Calculated properties

rhombohedral Cs1 Np3 O12 Rb2 (R-3m) by DFT (r2SCAN) -> density of states effective mass for electrons 17 m0, 300 K effective density of conduction-band states NC 1.8e+21 per cm³, spacing of the two lowest CBs 0.01 eV, valence-band hole effective mass 5.1 m0, hole density-of-states effective mass 4.7 m0, valence band effective density of states Nv at 300 K 2.6e+20 per cm³
monoclinic Ba2 Ge1 S2 Se2 (P21/m) by r2SCAN+rVV10 -> density of states effective mass for electrons 0.81 m0, 300 K effective density of conduction-band states NC 1.8e+19 per cm³, spacing of the two lowest CBs 0.26 eV, valence-band hole effective mass 0.54 m0, hole density-of-states effective mass 2.1 m0, valence band effective density of states Nv at 300 K 7.6e+19 per cm³
monoclinic Cr1 Cu1 H12 N4 O4 (C2/c) by r2SCAN+rVV10 -> density of states effective mass for electrons 18 m0, 300 K effective density of conduction-band states NC 1.9e+21 per cm³, gap to the next-higher conduction band in the same spin channel 0.00 eV, valence-band hole effective mass 47 m0, hole density-of-states effective mass 19 m0, valence band effective density of states Nv at 300 K 2.1e+21 per cm³
monoclinic I2 Pb4 Te3 (C2/m) by r2SCAN+rVV10 -> density of states effective mass for electrons 0.40 m0, 300 K effective density of conduction-band states NC 6.4e+18 per cm³, spacing of the two lowest CBs 0.30 eV, valence-band hole effective mass 0.22 m0, hole density-of-states effective mass 0.66 m0, valence band effective density of states Nv at 300 K 1.3e+19 per cm³
hexagonal F6 K2 Pa1 (P-62m) by DFT (r2SCAN) -> density of states effective mass for electrons 26 m0, 300 K effective density of conduction-band states NC 3.4e+21 per cm³, gap to the next-higher conduction band in the same spin channel 0.09 eV, hole density-of-states effective mass 26 m0, valence band effective density of states Nv at 300 K 3.3e+21 per cm³, energy separation to the next valence band of the same spin 0.13 eV
Rb3BrF2 (Immm) by r2SCAN+rVV10 -> density of states effective mass for electrons 0.45 m0, 300 K effective density of conduction-band states NC 7.6e+18 per cm³, spacing of the two lowest CBs 1.67 eV, valence-band hole effective mass 2.2 m0, hole density-of-states effective mass 4.5 m0, valence band effective density of states Nv at 300 K 2.4e+20 per cm³
CaBi2O4 (Fdd2) by DFT (r2SCAN) -> density of states effective mass for electrons 0.64 m0, 300 K effective density of conduction-band states NC 1.3e+19 per cm³, spacing of the two lowest CBs 0.00 eV, valence-band hole effective mass 0.66 m0, hole density-of-states effective mass 1.2 m0, valence band effective density of states Nv at 300 K 3.1e+19 per cm³
monoclinic C13H10Br2N2 (C2/c) by r2SCAN+rVV10 -> density of states effective mass for electrons 4.4 m0, 300 K effective density of conduction-band states NC 2.3e+20 per cm³, spacing of the two lowest CBs 0.00 eV, valence-band hole effective mass 7.7 m0, hole density-of-states effective mass 7.3 m0, valence band effective density of states Nv at 300 K 4.9e+20 per cm³
monoclinic Ba1 F6 Na1 Pd1 (C2) by DFT (r2SCAN) -> density of states effective mass for electrons 14 m0, 300 K effective density of conduction-band states NC 1.2e+21 per cm³, gap to the next-higher conduction band in the same spin channel 3.71 eV, separation between the spin-up and spin-down conduction band minima 0.47 eV, valence-band hole effective mass 21 m0, hole density-of-states effective mass 12 m0
Na2LiScBr6 (R3) by r2SCAN+rVV10 -> density of states effective mass for electrons 14 m0, 300 K effective density of conduction-band states NC 1.3e+21 per cm³, spacing of the two lowest CBs 0.00 eV, valence-band hole effective mass 2.0 m0, hole density-of-states effective mass 2.4 m0, valence band effective density of states Nv at 300 K 9.1e+19 per cm³
Rb4AgNp3O12 (Im-3m) by DFT (r2SCAN) -> density of states effective mass for electrons 24 m0, 300 K effective density of conduction-band states NC 2.9e+21 per cm³, gap to the next-higher conduction band in the same spin channel 0.45 eV, hole density-of-states effective mass 26 m0, valence band effective density of states Nv at 300 K 3.3e+21 per cm³, energy separation to the next valence band of the same spin 0.11 eV
Rb3Nd2SmTe6 (C2/m) by r2SCAN+rVV10 -> density of states effective mass for electrons 1.3 m0, 300 K effective density of conduction-band states NC 3.8e+19 per cm³, spacing of the two lowest CBs 0.21 eV, valence-band hole effective mass 0.54 m0, hole density-of-states effective mass 1.1 m0, valence band effective density of states Nv at 300 K 2.8e+19 per cm³
orthorhombic F6 Pd1 Ra1 Sr1 (Aea2) by DFT (r2SCAN) -> density of states effective mass for electrons 23 m0, 300 K effective density of conduction-band states NC 2.8e+21 per cm³, spacing of the two lowest CBs 0.00 eV, valence-band hole effective mass 22 m0, hole density-of-states effective mass 28 m0, valence band effective density of states Nv at 300 K 3.7e+21 per cm³
FrMnVF6 (Imma) by r2SCAN+U -> density of states effective mass for electrons 26 m0, 300 K effective density of conduction-band states NC 3.4e+21 per cm³, gap to the next-higher conduction band in the same spin channel 1.22 eV, valence-band hole effective mass 7.4 m0, hole density-of-states effective mass 12 m0, valence band effective density of states Nv at 300 K 1.1e+21 per cm³
CaAl2Si2-type BaMg2As2 by r2SCAN+rVV10 -> density of states effective mass for electrons 1.3 m0, 300 K effective density of conduction-band states NC 3.6e+19 per cm³, spacing of the two lowest CBs 1.70 eV, valence-band hole effective mass 0.62 m0, hole density-of-states effective mass 1.4 m0, valence band effective density of states Nv at 300 K 4.1e+19 per cm³
monoclinic Mg1 P1 S4 Tl1 (P21/m) by DFT (r2SCAN) -> density of states effective mass for electrons 0.57 m0, 300 K effective density of conduction-band states NC 1.1e+19 per cm³, spacing of the two lowest CBs 0.67 eV, valence-band hole effective mass 1.7 m0, hole density-of-states effective mass 3.0 m0, valence band effective density of states Nv at 300 K 1.3e+20 per cm³
Cs2NaNdF6 (Fm-3m) by DFT (r2SCAN) -> density of states effective mass for electrons 0.46 m0, 300 K effective density of conduction-band states NC 7.9e+18 per cm³, spacing of the two lowest CBs 0.58 eV, valence-band hole effective mass 19 m0, hole density-of-states effective mass 45 m0, valence band effective density of states Nv at 300 K 7.5e+21 per cm³
monoclinic Mg2 O3 Rb2 (P21/c) by DFT (r2SCAN) -> density of states effective mass for electrons 0.36 m0, 300 K effective density of conduction-band states NC 5.5e+18 per cm³, spacing of the two lowest CBs 2.41 eV, valence-band hole effective mass 9.9 m0, hole density-of-states effective mass 19 m0, valence band effective density of states Nv at 300 K 2.1e+21 per cm³
In2NpBr8 (C2/m) by r2SCAN+rVV10 -> density of states effective mass for electrons 6.4 m0, 300 K effective density of conduction-band states NC 4.1e+20 per cm³, gap to the next-higher conduction band in the same spin channel 0.04 eV, separation between the spin-up and spin-down conduction band minima 0.68 eV, valence-band hole effective mass 2.5 m0, hole density-of-states effective mass 2.5 m0
trigonal cesium hexachlorocerate(IV) (P-3m1) by r2SCAN+rVV10 -> density of states effective mass for electrons 39 m0, 300 K effective density of conduction-band states NC 6.1e+21 per cm³, spacing of the two lowest CBs 0.17 eV, valence-band hole effective mass 4.1 m0, hole density-of-states effective mass 8.2 m0, valence band effective density of states Nv at 300 K 5.9e+20 per cm³
monoclinic Ba1 F5 W1 (C2/c) by r2SCAN+U -> density of states effective mass for electrons 0.62 m0, 300 K effective density of conduction-band states NC 1.2e+19 per cm³, gap to the next-higher conduction band in the same spin channel 0.90 eV, hole density-of-states effective mass 27 m0, valence band effective density of states Nv at 300 K 3.4e+21 per cm³, energy separation to the next valence band of the same spin 0.23 eV
matlockite lead chlorofluoride by DFT (r2SCAN) -> density of states effective mass for electrons 0.45 m0, 300 K effective density of conduction-band states NC 7.7e+18 per cm³, spacing of the two lowest CBs 1.53 eV, valence-band hole effective mass 1.2 m0, hole density-of-states effective mass 6.1 m0, valence band effective density of states Nv at 300 K 3.8e+20 per cm³
hexagonal barium platinate (P63cm) by DFT (r2SCAN) -> density of states effective mass for electrons 6.9 m0, 300 K effective density of conduction-band states NC 4.6e+20 per cm³, spacing of the two lowest CBs 0.00 eV, valence-band hole effective mass 3.1 m0, hole density-of-states effective mass 7.0 m0, valence band effective density of states Nv at 300 K 4.7e+20 per cm³
CsY2InS4 (P-6m2) by r2SCAN+rVV10 -> density of states effective mass for electrons 2.8 m0, 300 K effective density of conduction-band states NC 1.2e+20 per cm³, spacing of the two lowest CBs 0.22 eV, valence-band hole effective mass 1.0 m0, hole density-of-states effective mass 1.3 m0, valence band effective density of states Nv at 300 K 3.5e+19 per cm³